{"formula": "C2H6Hg", "sg": "P21/c, monoclinic", "xc": "AM05", "average electron effective mass [mₑ]": 0.88}
{"formula": "Pb2Hf7O16", "sg": "R-3, rhombohedral", "case": "under +5.4% shear between [1-100] and [0001]", "xc": "DFT-r2SCAN", "average electron effective mass [mₑ]": 0.76}
{"formula": "C2H9N4O4Bi", "sg": "Cc", "xc": "optB88-vdW", "average electron effective mass [mₑ]": 2.26}
{"formula": "TiSn3SSe7", "sg": "P3m1, trigonal", "xc": "r2SCAN+D3(BJ)", "average electron effective mass [mₑ]": 0.73}
{"formula": "ordered MgSe0.125Te0.875", "sg": "Pmm2, orthorhombic", "xc": "HISS", "average electron effective mass [mₑ]": 0.23}
{"formula": "Ba2MnP2O8", "sg": "C2/m, monoclinic", "xc": "DFT-PBEsol", "average electron effective mass [mₑ]": 1.83}
{"formula": "CaN6", "sg": "P21/m, monoclinic", "xc": "DFT-r2SCAN", "average electron effective mass [mₑ]": 1.93}
{"formula": "ordered Mg0.5Hg0.25Zn0.25S", "sg": "I-42m, tetragonal", "xc": "DFT-HSE06", "average electron effective mass [mₑ]": 0.22}